DFT results

r²SCAN predicts that indium aluminum nitride (InAlN2) [R-3m] ((0001) plane strained biaxially by +3.6%) has a frequency of the lowest Γ-point optical mode (negative values denote imaginary frequencies) of 171.5 cm⁻¹. PBEsol+SOC gives the W-Ni compound WNi4 [I4/mmm] (at the lattice parameters of WRh4) a D(E) averaged from about 0.2 eV below to about 0.2 eV above EF of 1.770 states/eV per atom, a max. atomic spin moment ms of 0.654 Bohr magnetons and a max. abs. orbital moment on a single atom of 0.078 Bohr magnetons. r2SCAN+rVV10 predicts that the Fe-Ni-Sn compound Fe2NiSn [F-43m] has a D(E) averaged from about 0.2 eV below to about 0.2 eV above EF of 0.408 states/eV per atom, an average electron speed at the Fermi level of 5.422 10⁵ m/s, a spin polarization near the Fermi level of -17.00 % and a max. atomic spin moment ms of 3.012 Bohr magnetons. HSE06 predicts that lithium ruthenium silicide (LiRu2Si) [Fm-3m] has a calculated energy band gap of 0.00 eV. rVV10 predicts that AgBiOSe [P4/nmm] has a frequency of the lowest Γ-point optical mode (negative values denote imaginary frequencies) of 28.21 cm⁻¹. GLLB-SC predicts that SrMg2AsP [P-3m1] (2:2 superlattice) has a mh* (harmonic average over directions) of 0.404 m0. PBEsol predicts that SrAu2SiS3Se [P1] has a crystallographic density Dx of 6.067 g/cm^3, an average distance from each atom to its closest neighbor of 2.319 angstrom, a lattice parameter a of 6.203 angstrom, a cell length b of 6.237 angstrom, a c-axis lattice parameter of 6.357 angstrom and an average Au-site bond length (5 nearest neighbors) of 2.756 angstrom. r2SCAN+D3(BJ)-ATM predicts that Sr2SnO2SeS [Cm] has a mh* (harmonic average over directions) of 1.062 m0. PBEsol predicts that aluminum gallium antimonide (Al2GaSb3) [R3] has an E_f of -0.11 eV per atom. LDA gives L10 titanium aluminide a D(E) averaged from about 0.2 eV below to about 0.2 eV above EF of 0.948 states/eV per atom and an average electron speed at the Fermi level of 3.540 10⁵ m/s. r²SCAN gives the Ni-Sn compound Ni3Sn [P63/mmc] a lattice parameter a of 5.246 angstrom, a c-axis lattice parameter of 4.206 angstrom, a crystallographic density Dx of 9.767 g/cm^3, an average distance from each atom to its closest neighbor of 2.539 angstrom and a mean interatomic distance between tin and its 12 nearest neighbouring atoms of 2.627 angstrom. In the lab, it shows a = 5.286, c = 4.243 Å (DO19 (r)). PBEsol gives Pb3GeSSe3 [Cm] (at the lattice parameters of Pb3SnSSe3) (remark: without LO-TO splitting) an ω_max(Γ) of 185 cm⁻¹. HSE06 gives B2NP [R3m] ((10-10) biaxial strain, ε∥ = +4.5%, ε⊥ = 0) an average distance from each atom to its closest neighbor of 1.706 angstrom, a minimum distance from B to its nearest neighbors of 1.626 angstrom and a largest B–ligand distance in the first coordination shell of 2.059 angstrom. r2SCAN+SOC predicts that Ti2PtCuAl4 [Amm2] has an E_f of -0.56 eV per atom. r2SCAN+SOC gives Mg6IrRh2Cu3 [C2/m] (at 12 GPa) a volume per atom of 13.5 Å³ per atom. SG4 predicts that KYTe2 [P-3m1] has a mh* (harmonic average over directions) of 0.308 m0, an arithmetic mean of the Voigt and Reuss shear moduli of 16.89 GPa, a Hill-averaged Young's modulus of 42.51 GPa, an elastic stiffness constant C11 of 52.40 GPa and an elastic stiffness constant C12 of 20.03 GPa.